Calculated properties

compound  space group  system  theory  total net spin on gallium atoms [electrons]  total net spin on hafnium atoms [electrons]  total net spin on indium atoms [electrons]  total net spin on oxygen atoms [electrons]  total net spin on zinc atoms [electrons]
InGaZnO4  P2/m, monoclinic  defect pair of a hafnium-for-indium substitution and an indium vacancy, Ga/Zn row ordering, q = -1, S = 1/2, one In site coordinated by 6 O (mean 2.19 Å) and another by 6 O (mean 2.19 Å), approximate point group C1  PBEsol on HSE06 geometries  0.00  0.00  -0.01  0.95  0.06